Simulation summary

C substituting for B in CrB (Cmcm) (1 in 12) was studied in PBE, where its density of states within about 0.4 eV of the Fermi energy equals 0.679 states/eV per atom.